First-principles data

Mo2TaN3 (P-6m2, hexagonal) was studied in DFT-LDA, where its density equals 11.56 g/cm³, its mean distance to the nearest neighbour equals 2.162 Å, its lattice constant a equals 2.859 Å, its lattice constant c equals 8.418 Å and its mean distance from the Mo site to its 6 nearest neighbours equals 2.163 Å.

WPI (P-6m2, hexagonal) was studied in rev-vdW-DF2, where its density equals 9.290 g/cm³, its mean distance to the nearest neighbour equals 2.631 Å, its lattice constant a equals 3.375 Å, its lattice constant c equals 12.39 Å and its mean distance from the W site to its 6 nearest neighbours equals 2.631 Å.

Within DFT-LDA, ordered Ga0.25In0.75As (R3m, rhombohedral) is found to have a density of 5.667 g/cm³, a mean distance to the nearest neighbour of 2.542 Å, a lattice constant a of 4.196 Å, a lattice constant c of 41.16 Å and a mean distance from the In site to its 4 nearest neighbours of 2.594 Å.

Hf2GeO6 (P-3m1) was studied in DFT (PBE), where its density equals 9.299 g/cm³, its mean distance to the nearest neighbour equals 2.126 Å, its lattice constant a equals 3.536 Å, its lattice constant c equals 8.667 Å and its mean distance from the Ge site to its 8 nearest neighbours equals 2.117 Å.

Within DFT (PBEsol), ordered In0.25Sc0.25Al0.5N (R-3m, rhombohedral) is found to have a density of 5.549 g/cm³, a mean distance to the nearest neighbour of 2.124 Å, a lattice constant a of 3.054 Å, a lattice constant c of 29.99 Å and a mean distance from the In site to its 6 nearest neighbours of 2.283 Å.

Within DFT (PBE), NiIr2PtSi4 (Pm, monoclinic) is found to have a density of 10.90 g/cm³, a mean distance to the nearest neighbour of 2.395 Å, a lattice constant a of 5.367 Å, a lattice constant b of 3.524 Å, a lattice constant c of 6.044 Å and a β of the conventional cell of 90.43 °.

Within DFT (PBE), NaTe2O6 (Fd-3m, cubic) is found to have a density of 4.331 g/cm³, a mean distance to the nearest neighbour of 2.129 Å, a lattice constant a of 10.47 Å and a mean distance from the Na site to its 6 nearest neighbours of 3.173 Å.

Within r2SCAN meta-GGA, Cu2Pt (Fm-3m, cubic) is found to have a density of 11.33 g/cm³, a mean distance to the nearest neighbour of 2.484 Å, a lattice constant a of 5.737 Å and a mean distance from the Cu site to its 4 nearest neighbours of 2.484 Å.

Re2AuCuO8 (I-4, tetragonal) was studied in r2SCAN meta-GGA, where its density equals 8.046 g/cm³, its mean distance to the nearest neighbour equals 1.844 Å, its lattice constant a equals 5.453 Å, its lattice constant c equals 10.56 Å and its mean distance from the Cu site to its 8 nearest neighbours equals 2.455 Å.

Within DFT-LDA, WPtSi (Cmcm) is found to have a density of 15.56 g/cm³, a mean distance to the nearest neighbour of 2.552 Å, a lattice constant a of 4.293 Å, a lattice constant b of 8.807 Å, a lattice constant c of 4.597 Å and a mean distance from the Pt site to its 10 nearest neighbours of 2.710 Å.

FeGe2SeTe2 (P3m1, trigonal) was studied in DFT (PBEsol) (remark: not the ground state), where its density equals 6.721 g/cm³, its mean distance to the nearest neighbour equals 2.753 Å, its lattice constant a equals 3.963 Å, its lattice constant c equals 9.724 Å and its mean distance from the Fe site to its 3 nearest neighbours equals 2.572 Å.

YScGa4Al2N8 (I-4m2) was studied in DFT (PBE), where its density equals 4.765 g/cm³, its mean distance to the nearest neighbour equals 1.967 Å, its lattice constant a equals 6.620 Å, its lattice constant c equals 9.204 Å and its mean distance from the Y site to its 4 nearest neighbours equals 2.175 Å.

Ru2AsSi (Fm-3m, cubic) was studied in DFT (PBE), where its density equals 9.266 g/cm³, its mean distance to the nearest neighbour equals 2.609 Å, its lattice constant a equals 6.025 Å and its mean distance from the As site to its 8 nearest neighbours equals 2.609 Å.

Within DFT (PBEsol), delta-tantalum nitride is found to have a density of 15.41 g/cm³, a mean distance to the nearest neighbour of 2.190 Å, a lattice constant a of 4.380 Å and a mean distance from the Ta site to its 6 nearest neighbours of 2.190 Å. In the lab, it shows a density of 15.6 g/cm³ (δ, fcc) and a = 4.344 Å (NaCl type).

Mg3CdZn2Te6 (P3m1) was studied in DFT (PBEsol), where its density equals 4.725 g/cm³, its mean distance to the nearest neighbour equals 2.711 Å, its lattice constant a equals 4.462 Å, its lattice constant c equals 22.05 Å and its mean distance from the Te site to its 4 nearest neighbours equals 2.741 Å.

TaSb (P63/mmc, hexagonal) was studied in DFT (PBE), where its density equals 10.89 g/cm³, its mean distance to the nearest neighbour equals 2.860 Å, its lattice constant a equals 4.227 Å, its lattice constant c equals 5.965 Å and its mean distance from the Ta site to its 8 nearest neighbours equals 2.891 Å.